Calculated properties

Crystal, Space group, System, Method, Lowest zone-center optical phonon frequency (negative if imaginary) [1/cm]
Zr4CoCu, "Cmmm, #65", -, MACE-MPA-0 (machine-learned potential), 13.81
tungstenite (tungsten disulphide), "P63/mmc, #194", strained +4.5% in shear between [0001] and [1-100], optB88-vdW, 18.79